crystal & symmetry & theory & result \\
\hline
AgZnPdF6 & C2/c & HSE06 & calculated energy gap 1.77 eV \\
Ti3MoC4 & R-3m & r2SCAN & compression modulus 286 GPa \\